cubic Cs2SiF6(110) (Fm-3m, no. 225) (12.5-Å-thick slab) was studied in r2SCAN meta-GGA, where its CBM depth below vacuum equals 0.7 eV.
Within HSE06@PBE, wurtzite CdSe(11-20) (P6_3mc, no. 186) (10.8-Å-thick slab) is found to have a CBM depth below vacuum of 4.1 eV. When CdSe (P63mc) is measured, the electron affinity is 4.95 eV (approximate value).
A two-dimensional structure of monoclinic WMoTe4 (C2/m, no. 12) (2L) was studied in DFT-LDA, where its CBM depth below vacuum equals 3.9 eV.
rhombohedral GaBN2(11-20) (R3m, no. 160) (8.6-Å-thick slab) was studied in DFT (PBEsol), where its CBM depth below vacuum equals 3.2 eV.